Simulation summary

According to GGA-PBEsol, tetragonal Ga₂SnBi₂ intermetallic (I4/mmm, no. 139) has a lattice parameter a of 3.814 Å, a cell parameter along the c axis of 17.56 Å, a density of 8.792 g/cm3, an average nearest-neighbour interatomic distance of 3.006 Å and a minimum atomic pair distance r_min of 2.697 Å.
According to GGA-PBEsol, a substitutional In impurity at the Ag site (In_{Ag}) (site 1 of 2) in tetragonal TiAg₃Zn₁₂ intermetallic (P4/mmm, no. 123) (site fraction 1/6) has a near-Fermi-level density of states (DOS, window half-width ≈ 0.4 eV) of 0.344 states/eV per atom.
At the r²SCAN level, the (100) monoclinic B₅P₂AsSb₂ surface (C2, no. 5) (film thickness 11.5 Å) shows an average nearest-neighbour interatomic distance of 2.041 Å, a film thickness measured between the outermost atomic centers of 11.25 Å and a minimum atomic pair distance r_min of 1.864 Å.
At the GGA-PBEsol level, neutral antisite Co on the Pd sublattice (Co_{Pd}) in hexagonal Co₃PdNi₂ intermetallic (P6̄m2, no. 187) (54-atom supercell, elemental reference states) shows an E_form of -0.48 eV.
At the r²SCAN level, a substitutional Bi impurity at the S site (Bi_{S}) in rhombohedral In₂S₃ (indium sulfide) (R3̄c, no. 167) (site fraction 1/18) shows a lattice parameter a of 6.623 Å, a cell parameter along the c axis of 18.14 Å, a mean distance between the dopant and its 4 nearest neighbours of 2.943 Å and a volumetric strain based on volume per atom of 3.643 %.
At the vdW-DF-cx level, a (101)-oriented surface of tetragonal Pt₅Zn intermetallic (P4/mmm, no. 123) (film thickness 10.7 Å) shows a calculated E_gap of 0.00 eV.
According to GGA-PBEsol, orthorhombic LaPdSn₂ intermetallic (Cmcm, no. 63) has an average volume per atom of 24.6 Å3/atom.
According to HSE06, the (110) tetragonal Cs₃H₂F surface (I4/mmm, no. 139) (film thickness 9.2 Å) has a specific surface energy of 0.09 J/m2.
At the r2SCAN+rVV10 level, a (100)-oriented surface of orthorhombic Mo₂CoB₂ (molybdenum cobalt boride) (Immm, no. 71) (film thickness 7.9 Å) (remark: doubtful: the cells may differ in a second way, such as a distortion that only some of them made, so their differences needn't come from the stated change) shows a specific surface energy of 4.30 J/m2.
At the GGA-PBEsol level, a (100) slab of Ni₅Ge (nickel germanide) (~11 Å thick, outermost Ni replaced by Pt) shows a calculated E_gap of 0.00 eV.
At the GAM level, Zr2PdAl3 (P63/mmc) (remark: doubtful: it includes the strain energy of another functional's geometry) shows a heat of formation of -0.68 eV/atom.
At the optB88-vdW level, a substitutional I impurity at the Se site (I_{Se}) (6-fold site) in rhombohedral Bi₃Se₄ (bismuth selenide) (R3̄m, no. 166) (site fraction 1/16) shows a near-Fermi-level density of states (DOS, window half-width ≈ 0.4 eV) of 0.424 states/eV per atom.
According to rVV10, a 2D form of monoclinic SbSeCl (C2/m, no. 12) (2L) has an ionization potential (IP) of 6.12 eV.
According to r²SCAN, monoclinic NaAgZn₂In₂S₆ (Pm, no. 6) has a heat of formation of -0.85 eV/atom.
At the r²SCAN level, a neutral N monovacancy (V_{N}) (site 3 of 3) in trigonal Ti₂W₃C₂N₃ (P3m1, no. 156) (40-atom supercell, elemental reference states) (remark: doubtful) shows an E_form of 3.71 eV.
At the GAM level, a neutral Zr vacancy (site 1 of 2) in Hf4Zr3N8 (C2/m) (30-atom cell, from the pure elements) (remark: doubtful: it includes the strain energy of another functional's geometry) shows an E_form of 2.69 eV.